Calculated properties

## Pb$_8$HgZnSe$_8$Te$_2$ (Amm2, #38)
PET-OMAD-S (machine-learned potential) results
remark: doubtful: the cell and its end members may not have kept one structure
energy of mixing from HgPb4Se4Te and ZnPb4Se4Te in the I4mm structure: 0.184 meV/atom